| Compound | Symmetry | Method | net magnetization [μ_B/atom] |
|---|---|---|---|
| Ba-Mg-Rh-Ga compound BaMgRhGa$_2$ | P4/mmm, tetragonal | DFT-r2SCAN | 0.10 |